Calculated properties

SevenNet-l3i5 (machine-learned potential) predicts that Cu<sub>2</sub>AlInO<sub>4</sub> [P2/m] has a volume per atom of 12.1 A^3/atom.
PBEsol predicts that a neutral Pt antisite on the Mg site in MgSc<sub>3</sub>Pt<sub>2</sub> [Pmc2<sub>1</sub>] (24-atom supercell, referenced to the pure elements) has an E<sub>form</sub> of -0.42 eV.
HSE06 predicts that the (11-20) surface plane of RbMgCrBr<sub>6</sub> [P312] (6.6 Å thin film) has a theoretical VBM–CBM gap of 2.35 eV.
PBEsol predicts that a neutral Rh antisite on the Zn site (next to 4 Rh and 8 Zn) in RhCu<sub>2</sub>Zn<sub>5</sub> [C2/m] (32-atom supercell, referenced to the pure elements) (remark: doubtful) has an E<sub>form</sub> of -0.15 eV.
MACE-MPA-0 (machine-learned potential) predicts that the (11-20) surface plane of La<sub>2</sub>AsSb [P6<sub>3</sub>/mmc] (6.6 Å thin film) has a surface energy of 0.87 J m⁻².
PBEsol predicts that CrAs<sub>2</sub> [Pnn2] has a length of lattice vector a of 5.383 Å, a unit-cell parameter b of 6.253 Å and a lattice parameter c of 2.982 Å.
BEEF-vdW gives the (100) surface plane of Ta<sub>4</sub>Ir [I4/m] (3.6 Å thin film) an electron work function of 4.06 eV.
BEEF-vdW gives a (10-10)-oriented film of CoSn (~10 Å thick, outermost Sn replaced by Pb) (remark: doubtful) an electron work function of 4.26 eV.